Simulation summary

Compound	System	Functional	Remark	Isotropic ¹⁷O hyperfine coupling [MHz]	Principal ¹⁷O hyperfine value (smallest in size) [MHz]	Principal ¹⁷O hyperfine value (middle in size) [MHz]	Principal ¹⁷O hyperfine value (largest in size) [MHz]
InGaZnO<sub>4</sub> (amorphous, low density, 5.53 g/cm³)	O atom (neighbours In at 2.03 Å (which has 4 O), In at 2.07 Å (5 O), In at 2.18 Å (6 O); 3.32 Å from the defect) at an O vacancy (charge +1; the missing O was bonded to 2 In and 2 Zn; nearest metals In at 1.9 Å, In at 2.2 Å, Zn at 2.4 Å, Zn at 3.1 Å and Zn at 3.6 Å)	HSE06 on r²SCAN geometries	not checked against measurements; a learned potential made the glass; this form is never the stable one in HSE06	-17.6	-7.8	-8.4	-36.5